DFT results

Q: What does r2SCAN+rVV10 give for C15H16N2S [P-1]?
A: The VB1–VB2 splitting is 0.00 eV.

Q: What does r2SCAN+rVV10 give for RbTaI6 [F-43m]?
A: The VB1–VB2 splitting is 0.00 eV.

Q: What does r2SCAN give for Y3ScO6 [Cmc21]?
A: The VB1–VB2 splitting is 0.06 eV.

Q: What does r2SCAN give for LaPtSbO6 [P312]?
A: The VB1–VB2 splitting is 0.07 eV.

Q: What does r2SCAN give for KTl3Zn2F8 [P-3m1]?
A: The VB1–VB2 splitting is 0.16 eV.

Q: What does r2SCAN+rVV10 give for Na3TeCl7 [Cm]?
A: The VB1–VB2 splitting is 0.21 eV.

Task: estimate the r2SCAN result for K2NdP5O15 [Cc].
Answer: VB1–VB2 splitting 0.00 eV

Task: estimate the r2SCAN+rVV10 result for C6H5IN2O2 [P-1].
Answer: VB1–VB2 splitting 0.09 eV

Task: estimate the r2SCAN+rVV10 result for cubic Cs2ZrI6.
Answer: VB1–VB2 splitting 0.00 eV

Task: estimate the r2SCAN result for Li4PmHo3Se8 [R-3m].
Answer: VB1–VB2 splitting 0.03 eV

Q: What does r2SCAN give for PbPaF7 [P21/m]?
A: The VB1–VB2 splitting is 0.58 eV.

Task: estimate the r2SCAN result for K3LaGe2O7 [P63/mmc].
Answer: VB1–VB2 splitting 0.00 eV

Task: estimate the r2SCAN result for NaLa5S8 [I-4].
Answer: VB1–VB2 splitting 0.00 eV

Task: estimate the r2SCAN result for SrYF5 [C2/c].
Answer: VB1–VB2 splitting 0.16 eV

Q: What does r2SCAN+rVV10 give for Cs2KMg2Br7 [I4/mmm]?
A: The VB1–VB2 splitting is 0.00 eV.

Task: estimate the r2SCAN+rVV10 result for Y2CBr2 [P-3m1].
Answer: VB1–VB2 splitting 0.00 eV